formula  symmetry  case  theory  remark  result
supported Sb_2 cluster on a single layer of MoSe₂  -  most stable isomer lying flat on the surface  r2SCAN+rVV10  -  shortest Sb-Sb internuclear distance in the cluster 2.49 Å; min. distance to a surface selenium atom 3.63 Å; cluster charge by Bader (QTAIM) partitioning 0.06 e; net spin magnetization of the cluster by Hirshfeld partitioning 0.0 μ_B; cluster–support adhesion energy, E_adh (gas-phase cluster fixed in the adsorbed geometry as reference, positive for binding) 0.36 eV
(0001) surface of β-Si₃N₄ terminated by NH₂ (6.0 nm⁻²) and NH (6.0 nm⁻²)  -  etch step (*N)2(*NH)SiBr + HF(g) → (*N)2(*NH)SiF + HBr(g) (HF replacing Br), simulation cell of 1.50 nm²  transition-state theory on rev-vdW-DF2//r2SCAN+rVV10  r2SCAN+rVV10 missed its lab check on barriers  base-10 logarithm of the first-order rate constant in s⁻¹ for reaction of the adsorbed reactant at 25 °C -11.8; base-10 logarithm of the first-order rate constant in s⁻¹ for reaction of the adsorbed reactant at 250 °C -0.9; base-10 logarithm of the first-order rate constant in s⁻¹ for reaction of the adsorbed reactant at 600 °C 4.9
α-cristobalite SiO2(101) with 4.9 single silanols per nm²  -  band of the Si-O stretch of OH bonded to Si (one mode per cell) at the reacting site after the step La-O-H* + Hf(NMe2)4 → La-O-Hf(NMe2)3* + HNMe2 (earlier: LaCp3 binds at O-H and loses Cp as CpH, then H2O replaces the grafted group's Cp with OH, releasing CpH (twice)), 1.6 nm² cell  GGA-PBEsol  another conformer than in r2SCAN+rVV10; other bonds also changed, which the equation doesn't show; the product may have lower forms  avg. bond length (stretching bonds) 1.650 Å
diamond (carbon)  -  nitrogen-vacancy (NV) center (N_C–V_C), charge 0, spin 1/2, about Cs symmetry, nucleus: C with 4 C at 1.53 to 1.55 Å, 2.42 Å from the atom with the most spin, mean of 2 alike, the lower in isotropic coupling's size of 2 such  HSE  may be spin-contaminated  ¹³C hyperfine tensor eigenvalue with the smallest absolute value 28.0 MHz; ¹³C hyperfine principal value A2 (intermediate in magnitude) 28.3 MHz; largest-magnitude principal component of the carbon-13 HFC tensor 42.8 MHz; part of the ¹³C hyperfine constant a_iso due to core-electron spin polarization -4.62 MHz
clean (010) face of orthorhombic NiSi (Pnma, shortest axis b)  -  surface Ni atom (bonded to 4 Si, and to C and Pt of the adsorbate; 0.3 Å above the adsorbate-free surface's top heavy atom) beside reacted Pt(MeCp)Me3 (split into C2H6Pt (on Ni and Si), C6H7 (on Ni and Si) and CH3 (on Si)), surface coverage 0.89 nm⁻²  r2SCAN+rVV10  the thin slab distorts; the surface is metastable, as it has a lower form; other products may be lower  d_min(Ni–Si) 2.25 Å; largest bonded Ni–Si distance 2.35 Å; Ni–C bond length to the adsorbate 2.27 Å; Ni–Pt bond length to the adsorbate 2.58 Å
gaseous SnF4(AsH3)  -  name: (arsine)tetrafluorotin  binary-encounter-Bethe (BEB) theory on G0W0 levels//ωB97X-D3(BJ)  not checked against measurements  energy of the electron-impact ionisation cross-section maximum 94 eV
bare GaAs(110)  -  surface Ga atom (bonded to H and 3 As; 0.1 Å below the adsorbate-free surface's top heavy atom) beside the adsorbed product of the step H2 → H* + H* (H2 dissociates at a bond to H), coverage 0.74 per nm²  PBEsol ΔSCF on r2SCAN+rVV10 geometries  its lab check passed, but had no case like this; its calibration, in a metal, may not carry over; the product may have lower forms  Ga 2p3/2 core-level binding energy (CLBE, from the surface's pre-adsorption vacuum level, aligned to one measured peak) 1121.47 eV
diamond cubic Si  Fd-3m  interstitial N next to interstitial O, net spin 0 μB at charge +1 and 1 μB at charge 0  HISS  one charge is never the lowest (negative U); one vibration describes it poorly; from an extrapolated curve; such values missed their lab check  Huang–Rhys factor in charge state 0, starting from the geometry of charge state +1 18
reaction of H₂PO₄⁻ with the cyclic Si(OH)₂O(SiH₂O)₂ cluster in water (strained SiO₂ model, breaking the Si–O bond of Si(OH)₂-O)  -  with 3 extra explicit water molecules and 1 M etchant, via an associative route  ωB97M-V/SMD//B3LYP-D4  this method missed its lab check  Gibbs energy of activation at 25 °C taken as the largest increase from the reactants or any preceding minimum 59.5 kJ/mol; lg(k/s⁻¹) per bond from Eyring theory at 25 °C and c(etchant) = 1 mol/L 2.4; log k2 (Eyring, per bond, k2 in M⁻¹ s⁻¹, 25 °C, infinite dilution) 2.4
4H-silicon carbide  P6₃mc  Cl–vacancy defect pair (Cl_C–V_Si), hk configuration, Si(h) and C(k) sites, total magnetic moment 1 μ_B for q = +2 and 2 μ_B for q = +1  HSE  the spin is unsure; may be a broken-symmetry spin state; such energies were too low in their lab check  vertical optical emission energy, conduction band to defect, charge +2 before capture 2.02 eV; vertical photoionization energy for electron emission from charge state +1 2.57 eV; Eem for hole capture at q = +1 (vertical, if radiative) 0.57 eV; vertical photoionisation energy for hole release from charge state +2 1.12 eV
Aurivillius-phase SrBi2Ta2O9  Cmc21  interstitial Li  HSE  a lower state may be missing; this method missed its lab check  max. stable charge state q 1 e; minimum stable charge state 0.00 e
hexagonal La₂O₃(0001), initially bare, with 5.8 O per nm² each replaced by 2 F  -  surface area of 1.20 nm² per cell  rev-vdW-DF2//r2SCAN+rVV10  a rebuilt layer, which a real surface needn't reach; the slab may be too thin  vacuum-level shift ΔE_vac from the unmodified surface, with the slab-interior potential as reference -0.30 eV
amorphous ternary oxide containing indium and zinc in a mole ratio of 1 to 2  -  O atom (bonded to 2 In and 2 Zn; 3.37 Å from the defect) at interstitial H (charge +1; as a hydroxyl; nearest metals In at 2.5 Å, In at 2.5 Å, In at 2.6 Å, In at 2.7 Å and In at 3.5 Å)  r²SCAN  such values missed their lab check; a learned potential made the glass; includes a lasting rearrangement of the glass; the sign means little, as η is near 1  C_Q (e²qQ/h) of ¹⁷O -1.92 MHz; EFG tensor asymmetry 0.93
Ni(111) (clean surface)  -  ordered monolayer of the phosphonic acid C11H23O3P (R-PO(OH)2 → RPO3H* + ½ H2, R = undec-10-enyl), 3.85 molecules per square nanometre, with 1 in the computational cell  rev-vdW-DF2  not checked against measurements  ΔE_rxn per molecule (vs uncoated surface + gas, negative if favourable) -2.20 eV; SAM formation energy per area vs the unfunctionalized surface and gas-phase precursor (favorable when negative) -8.5 eV/nm²; surface work function prior to functionalisation 5.37 eV
an O vacancy near the interface of GeO2 on Ge(111)  -  3.6 Å into the amorphous GeO2 from interface 1, at a site bonded to 2 Ge  HSE  one site in one model  total spin moment in charge state -1 1 μ_B; shortest Ge-Ge distance across the vacancy in charge state -1 2.91 Å; Hirshfeld spin on the main spin-bearing atom, Ge, q = -1 0.29 μ_B
MgO(100) (bare)  -  band of the symmetric Si-C stretch of CH3 bonded to Si (mixed with the Si-C stretch of CH3 bonded to Mg and Si; one mode per cell) at the reacting site after the step SiMe3(NMe2) → SiMe3* + NMe2*, in-plane cell area of 1.4 nm²  r2SCAN+rVV10  not checked against measurements; the product may have lower forms  per-cell infrared absorption intensity for light polarized normal to the surface 0.8 km/mol